First-principles data

Cr6Ru4Ni2B (Fd-3m) / DFT-PBE / volume: 12.3 Å³ per atom